r2SCAN+rVV10 run on α-cristobalite SiO2(101) with 4.9 single silanols per nm², band of the O-H stretch of weakly hydrogen-bonded OH bonded to Si (the higher in wavenumber of 2 such; 2 modes per cell) at the reacting site before the step O-H* + Si(nPr)(OMe)3 → O-Si(OMe)3* + C3H8, 1.6 nm² cell (remark: such values missed their lab check in r2SCAN+rVV10; rough for a hydrogen-bonded group) finished: anharmonicity-corrected wavenumber (Morse model) = 3582 cm⁻¹